According to r²SCAN with spin–orbit coupling, free carriers (electrons) in NaCl-type terbium bismuthide (remark: The undoped crystal's own electrons and holes change the coefficient by 10 μV/K or more up to 10²¹ per cm³ at 300 K, up to 10²¹ at 600 K and up to 10²¹ at 900 K, and the second set's often at heavier doping and lower temperature too. Those values hang on the overlap, and on giving electrons and holes the same relaxation time. r2SCAN can close a real gap. In the DFT code and without spin-orbit coupling, HSE06 gives these bands no gap) has a Seebeck coefficient at 600 K (doping 1e+18 per cm³) of -13 μV/K, a Seebeck coefficient at 600 K (doping 1e+19 per cm³) of -13 μV/K, a Seebeck coefficient at 600 K (doping 1e+20 per cm³) of -13 μV/K and a Seebeck coefficient at 600 K (doping 1e+21 per cm³) of -17 μV/K.
At the HSE06 with spin–orbit coupling level, p-type conduction in strontium magnesium fluoride in #63 (remark: The holes are so heavy that they may hop rather than move in bands, which the calculation assumes) shows a Seebeck coefficient at 600 K (doping 1e+18 per cm³) of 871 μV/K, a Seebeck coefficient at 600 K (doping 1e+19 per cm³) of 672 μV/K, a Seebeck coefficient at 600 K (doping 1e+20 per cm³) of 474 μV/K and a Seebeck coefficient at 600 K (doping 1e+21 per cm³) of 276 μV/K.